Computed values

Formula; Space group; Case; Functional; Result
Ni5GaSe2; No. 139; (001) biaxial strain, ε∥ = -3%, ε⊥ = 0; HSE06 hybrid DFT; density of states N(E) averaged over approximately EF ± 0.2 eV 0.261 states/eV per atom
Lu2AsTe; No. 164; -; optB86b-vdW; density of states N(E) averaged over approximately EF ± 0.4 eV 0.382 states/eV per atom
Zr2NbSb; No. 123; -; SOGGA; E_form -0.46 eV per atom
LaTlInAsSe4; No. 10; -; r2SCAN meta-GGA; mean As-site bond distance (CN = 6) 2.782 Å
La3TaSe7; No. 63; -; r2SCAN meta-GGA; average electron effective mass 0.41 m0
MnPt4Li3; No. 47; -; r2SCAN meta-GGA; E_form -0.60 eV per atom
Sc5Co4In; No. 123; -; DFT (PBEsol); "density of states N(E) averaged over approximately EF ± 0.2 eV 0.498 states/eV per atom; spin polarization near the Fermi level 27.60 %; max. atomic spin moment ms 0.534 μ_B; magnetocrystalline anisotropy energy (positive for an easy axis) -0.004 meV per atom; magnetocrystalline anisotropy energy density (positive for an easy axis) -0.043 MJ/m³; orbital magnetic moment μL of the most magnetic species 0.020 μ_B"
Y2ScInN4; C2/m; -; HSE06 hybrid DFT; theoretical band-gap energy 1.99 eV